Simulation summary

Within r²SCAN+D3(BJ), ordered Zr0.75Ti0.25S2 (R-3m, No. 166) is found to have a unit cell dimension a of 7.226 Å, a lattice constant c of 17.84 Å, a calculated density of 3.570 g/cm3, a mean NN distance of 2.492 Å, a shortest bond length from Zr to its first coordination sphere of 2.546 Å and a d_max from Zr to its first coordination shell of 2.558 Å.
YAuAgIn (F-43m) was studied in r2SCAN, where its near-Fermi-level density of states (DOS, window half-width ≈ 0.2 eV) equals 0.347 states/eV per atom, its average band velocity magnitude at EF equals 7.819 10⁵ m/s, its intraband plasma frequency ωp (isotropic average) equals 5.232 eV and its direction-averaged ρλ equals 14.69 10⁻¹⁶ Ω m².
AgKTe (P6_3/mmc, No. 194) was studied in r2SCAN (remark: without LO-TO splitting), where its maximum zone-center phonon frequency (no LO-TO splitting) equals 142 cm^-1.
V7Ge (Pm-3, No. 200) was studied in LDA (remark: doubtful: it includes the strain energy of another functional's geometry), where its formation enthalpy equals -0.2 eV/atom.